DFT results

Crystal, System, Theory, Remark, Result
tetragonal tin monoxide, Sb(Sn) defect, DD-RSH-CAM, -, "d_min(Sb–O), q = +1 2.07 Å; Sb displacement from the ideal lattice site, charge state +1 0.13 Å"
gas-phase dissociation Hf(CF3)(OMe)3 → Hf(OMe)3 + CF3, -, B2GP-PLYP-D3(BJ)//ωB97X-D3(BJ), not checked against measurements, BDE(0 K) 3.52 eV
anatase TiO2 with 2 La for Ti and 1 Mo for Ti in 8 formula units, "lowest arrangement found, stress-free, space group P1, the ideal anatase cell's axes a ≤ b, single domain at 0 K and fixed strain", r2SCAN+rVV10 with PBEsol's Born charges and ε∞, this method missed its lab check; the anatase cell is probably only metastable; the anatase cell is partly reconstructed, minimum principal static relative permittivity 16.3; principal static dielectric constant ε2 (ε1 ≤ ε2 ≤ ε3) 28.6; static relative permittivity εr (maximum principal value) 41.2
CH2FCl → CH2Cl + F (gas phase), -, ωB97M-V//ωB97X-D3(BJ), not checked against measurements, BDE(0 K) 4.69 eV